When interstitial O near the interface of Al2O3 on GaN(0001) (0.0 Å into the GaN from interface 2, the N face, (000-1), of GaN against Al2O3, bonded to 3 Ga at charge +2, bonded to 3 Al at charge -2) is calculated with HSE06 (remark: one site in one model; its depth differs with its charge), the integrated spin density in charge state -2 is 0.00 μB, the closest-neighbor bond length of the O atom, to Al, charge state -2 is 1.720 Å and the atomic charge of O in the intrinsic atomic orbital basis, charge state -2 is -0.92 e.